Simulation summary

## GeSi<sub>3</sub> (11-20) (R3m, #160), H-capped slab of thickness 7.8 Å
PBE0@PBE results
electron affinity χ: 2.90 eV

## rhombohedral BiI3 (R-3), sheet, 2 layers
LDA results
electron affinity χ: 4.28 eV

## ScGaN2 (P3m1), (11-20) surface, 6.8 Å film
PBEsol results
electron affinity χ: 2.23 eV

## 4H-SnS2 (P63mc), sheet, 1 layer
PBEsol+D3(BJ) results
electron affinity χ: 5.32 eV
observed: SnS2 (P-3m1): electron affinity 4.16 eV (single crystal, 300 K, slight surface contamination, possible band bending, XPS and IPES)